Computed values

4Hb-TaS2 (P63/mmc), sheet, 1 layer
functional: rVV10
density of states within about 0.2 eV of the Fermi level: 0.549 states/eV per atom